formula; symmetry; system; theory; density of states within about 0.2 eV of the Fermi energy [states/eV per atom]
Ni2Ga2Al(11-20) surface; P-3m1; 4.0 Å thick film; r2SCAN; 0.635
Ni3CuAl2; Cmmm; -; r2SCAN; 0.432
Ni2Si; P-62m; (10-10) surface, 22.1 Å film; HSE03; 0.302
NiCuZnAl; F-43m; (110) surface, 8.2 Å film; PBEsol; 0.400